[r2SCAN-D4//ωB97X-D3(BJ)] gas-phase dissociation MeCHO → CH3CO + H, parent molecule: acetaldehyde (remark: not checked against measurements): D_0 = 3.61 eV
[CCSD(T)//ωB97X-D3(BJ)] the gas-phase dissociation SnH3(NHMe) → SnH2(NHMe) + H (remark: not checked against measurements): D_0 = 3.07 eV
[B2GP-PLYP-D3(BJ)//ωB97X-D3(BJ)] the gas-phase dissociation BHEt2 → BEt2 + H (remark: not checked against measurements): D_0 = 4.33 eV
[PBE0-D3(BJ)//ωB97X-D3(BJ)] the gas-phase dissociation Sn(SH)2 → Sn(SH) + SH (remark: not checked against measurements): D_0 = 3.10 eV
[PBE0-D3(BJ)//ωB97X-D3(BJ)] gas-phase dissociation SiMe3(nBu) → SiMe2(nBu) + CH3 (remark: not checked against measurements): D_0 = 3.80 eV
[B2GP-PLYP-D3(BJ)//ωB97X-D3(BJ)] the gas-phase dissociation NbO(OMe)2 → Nb(OMe)2 + O (remark: not checked against measurements): D_0 = 7.35 eV
[PBE0-D3(BJ)//ωB97X-D3(BJ)] removal of NH₂ from gaseous AlCl₂(NH₂) to leave AlCl₂ (remark: not checked against measurements): D_0 = 4.37 eV
[r2SCAN-D4//ωB97X-D3(BJ)] removal of CF₃ from gaseous As(CF₃)₂ to leave As(CF₃) (remark: not checked against measurements): D_0 = 2.37 eV
[ωB97M-V//ωB97X-D3(BJ)] gas-phase dissociation Ir(iPr-amd)(CO) → Ir(iPr-amd) + CO, iPr-amd: N,N'-diisopropylacetamidinato (remark: not checked against measurements; far from the other functionals): D_0 = 2.99 eV
[B2GP-PLYP-D3(BJ)//ωB97X-D3(BJ)] gas-phase dissociation Ru(allyl)I(CO)3 → RuI(CO)3 + allyl (remark: not checked against measurements): D_0 = 2.87 eV
[B2GP-PLYP-D3(BJ)//ωB97X-D3(BJ)] the gas-phase dissociation Sb(iPr)Cl2 → SbCl2 + iPr (remark: not checked against measurements): D_0 = 2.28 eV
[ωB97M-V//ωB97X-D3(BJ)] gas-phase dissociation MoCl(NCMe)2 → MoCl(NCMe) + MeCN, NCMe: acetonitrile (remark: not checked against measurements; a ground state's spin is unsure): D_0 = 0.34 eV
[ωB97M-V//ωB97X-D3(BJ)] removal of CO from gaseous Ru(CO)₂(NH₃) to leave Ru(CO)(NH₃) (remark: not checked against measurements; unsure, as CCSD(T) disagrees): D_0 = 1.72 eV
[PBE0-D3(BJ)//ωB97X-D3(BJ)] gas-phase dissociation PHMe2 → PHMe + CH3 (remark: not checked against measurements): D_0 = 2.99 eV
[PBE0-D3(BJ)//ωB97X-D3(BJ)] the gas-phase dissociation SnF3I → SnF3 + I (remark: not checked against measurements): D_0 = 2.46 eV
[ωB97M-V//ωB97X-D3(BJ)] Te–Br bond in gas-phase TeBr (remark: not checked against measurements): D_0 = 2.14 eV
[PBE0-D3(BJ)//ωB97X-D3(BJ)] the gas-phase dissociation Zn(SH)2 → Zn(SH) + SH (remark: not checked against measurements): D_0 = 3.52 eV
[CCSD(T)//ωB97X-D3(BJ)] the gas-phase dissociation GeH2Cl2 → GeH2Cl + Cl (remark: not checked against measurements): D_0 = 4.08 eV
[PBE0-D3(BJ)//ωB97X-D3(BJ)] reaction TeHCl(g) → TeCl(g) + H(g) (remark: not checked against measurements): D_0 = 2.50 eV
[PBE0-D3(BJ)//ωB97X-D3(BJ)] gas-phase dissociation CuCp(py) → CuCp + pyridine, py: pyridine (remark: not checked against measurements): D_0 = 1.64 eV
[PBE0-D3(BJ)//ωB97X-D3(BJ)] gas-phase dissociation SnCl4(SMe2) → SnCl3(SMe2) + Cl (remark: not checked against measurements): D_0 = 3.32 eV
[B2GP-PLYP-D3(BJ)//ωB97X-D3(BJ)] the gas-phase dissociation ZnCl(OiPr) → Zn(OiPr) + Cl (remark: not checked against measurements): D_0 = 4.41 eV
[r2SCAN-D4//ωB97X-D3(BJ)] removal of CO from gaseous W(CO)(N₂) to leave W(N₂) (remark: not checked against measurements; includes a large, rough spin-orbit shift; a ground state's spin is unsure): D_0 = 2.10 eV
[CCSD(T)//ωB97X-D3(BJ)] the gas-phase dissociation GaH(NMe3) → GaH + NMe3 (remark: not checked against measurements): D_0 = 0.62 eV
[PBE0-D3(BJ)//ωB97X-D3(BJ)] reaction RuH(CO)₄(g) → Ru(CO)₄(g) + H(g) (remark: not checked against measurements): D_0 = 2.29 eV
[r2SCAN-D4//ωB97X-D3(BJ)] gas-phase dissociation NiCp(allyl) → Ni(allyl) + Cp (remark: not checked against measurements): D_0 = 4.20 eV
[B2GP-PLYP-D3(BJ)//ωB97X-D3(BJ)] gas-phase dissociation SnH2(NHMe2) → SnH(NHMe2) + H (remark: not checked against measurements): D_0 = 2.68 eV
[PBE0-D3(BJ)//ωB97X-D3(BJ)] the gas-phase dissociation GeH2(NMe2) → GeH2 + NMe2 (remark: not checked against measurements): D_0 = 2.13 eV
[r2SCAN-D4//ωB97X-D3(BJ)] the gas-phase dissociation InCl2(dmae) → InCl(dmae) + Cl, dmae: 2-dimethylaminoethoxo (remark: not checked against measurements): D_0 = 3.96 eV
[CCSD(T)//ωB97X-D3(BJ)] the gas-phase dissociation SnBrI3 → SnI3 + Br (remark: not checked against measurements): D_0 = 2.87 eV
[CCSD(T)//ωB97X-D3(BJ)] gas-phase dissociation SbMe2 → SbMe + CH3 (remark: not checked against measurements): D_0 = 2.21 eV
[ωB97M-V//ωB97X-D3(BJ)] gas-phase dissociation SiEt → Si + C2H5 (remark: not checked against measurements): D_0 = 2.83 eV